DFT results

We ran DFT-r2SCAN on NaY$_{11}$C$_6$ (#8) (remark: the magnetic order is undecided) and found that its max. atomic moment is 0.06 μB, its magnetisation μ$_{0M}$ is 0.08 T and its absolute value of the spin polarization at E$_F$ is 27 %. We ran DFT-r2SCAN on LiMgRhSi (#216) and found that its modulus of rigidity (G) is 48 GPa and its Young modulus is 126 GPa. When Nb$_3$F$_7$ (#64) is calculated with DFT-HSE06, the theoretical VBM–CBM gap is 1.85 eV. We ran DFT-r2SCAN on Ba$_6$Pb$_2$Ti$_3$SnO$_{18}$ (#8) and found that its theoretical VBM–CBM gap is 1.16 eV. We ran DFT-r2SCAN on the B1 BeO(210) surface (remark: perhaps lowered by a distortion) and found that its surface energy is 0.47 J m⁻². When BaMgO$_2$ (#152) is calculated with DFT-HSE06, the theoretical VBM–CBM gap is 4.75 eV. We ran DD-r²SCANH with spin-orbit coupling on La2O2(SO4) (C2/c) and found that its excess of the smallest direct bandgap over the fundamental bandgap at the DD-r2SCANH level is 0.18 eV. When Cs$_2$Li$_5$Sb$_2$ (#164) is calculated with r²SCAN+rVV10, the volume per atom is 31.8 Å³ per atom. When Ni6GaTe8Br3 (P-3m1) is calculated with r²SCAN+rVV10, the volume per atom is 25.5 Å³ per atom. When Sc$_4$Nb$_4$F$_{27}$ (#2) is calculated with DFT-r2SCAN, the E$_f$ is -3.66 eV/atom. When Ti5Si3O (P63/mcm) is calculated with DFT-r2SCAN, the E$_f$ is -1.31 eV/atom. When Sr$_2$Bi (#129) is calculated with DFT-r2SCAN, the modulus of rigidity (G) is 21 GPa and the Young modulus is 50 GPa. We ran DFT-HSE06 on YTa$_3$O$_9$ (#11) and found that its theoretical E$_g$^dir is 5.09 eV and its theoretical band-gap energy (incl. SOC) is 4.89 eV. When AcI3 (Cmcm) is calculated with r²SCAN+rVV10, the magnetic moment is 0.00 μ_B/atom. We ran r²SCAN+rVV10 on BaPr2Sc2O7 (P42/mnm) and found that its average electron effective mass is 0.83 m0. We ran r²SCAN+rVV10 on LiBiGa$_6$O$_{12}$ (#148) and found that its E$_f$ is -1.77 eV/atom.